Calculated properties

Q: What does r2SCAN+rVV10 give for perovskite PrVO3?
A: The shear modulus μ is 75 GPa and the modulus of elasticity in tension is 198 GPa.

Task: estimate the r²SCAN result for CsCl-type ScAl.
Answer: shear modulus μ 47 GPa and modulus of elasticity in tension 119 GPa

Q: What does r²SCAN give for Y3PtGe2 (Pnma, no. 62)?
A: The shear modulus μ is 46 GPa and the modulus of elasticity in tension is 116 GPa.

Task: estimate the r2SCAN+rVV10 result for NaSr2Ta3O9 (P-3m1, no. 164).
Answer: shear modulus μ 103 GPa and modulus of elasticity in tension 265 GPa

Task: estimate the r2SCAN+D4 result for Te2Se (P6_3mc, no. 186).
Answer: shear modulus μ 13 GPa and modulus of elasticity in tension 34 GPa

Q: What does r²SCAN give for LiBaB3S6 (Cc, no. 9)?
A: The shear modulus μ is 10 GPa and the modulus of elasticity in tension is 26 GPa.

Task: estimate the r²SCAN result for CaCu6Ge2 (P4/mmm, no. 123).
Answer: shear modulus μ 45 GPa and modulus of elasticity in tension 119 GPa

Q: What does r²SCAN give for GdMoB4 (Pbam, no. 55)?
A: The shear modulus μ is 197 GPa and the modulus of elasticity in tension is 454 GPa.

Task: estimate the r²SCAN result for Zr2SnSi3 (C2221).
Answer: shear modulus μ 86 GPa and modulus of elasticity in tension 209 GPa

Task: estimate the r2SCAN+rVV10 result for Lu3Ir (Pnma, no. 62).
Answer: shear modulus μ 31 GPa and modulus of elasticity in tension 83 GPa

Task: estimate the r2SCAN+U+rVV10 result for K2Mn3I8 (R-3m, no. 166).
Answer: shear modulus μ 8 GPa and modulus of elasticity in tension 20 GPa

Task: estimate the r²SCAN result for Ca7MgPt24O48 (Cmmm, no. 65).
Answer: shear modulus μ 74 GPa and modulus of elasticity in tension 197 GPa

Task: estimate the r²SCAN result for ScZr2In (I4/mmm, no. 139).
Answer: shear modulus μ 46 GPa and modulus of elasticity in tension 117 GPa

Task: estimate the r2SCAN+rVV10 result for ordered In0.25Ga0.75Se (P3m1, no. 156).
Answer: shear modulus μ 18 GPa and modulus of elasticity in tension 46 GPa

Q: What does r²SCAN give for CoNi6Cu (R-3m, no. 166)?
A: The shear modulus μ is 97 GPa and the modulus of elasticity in tension is 252 GPa.

Task: estimate the r2SCAN+rVV10 result for low-pressure Mg3BN3.
Answer: shear modulus μ 40 GPa and modulus of elasticity in tension 108 GPa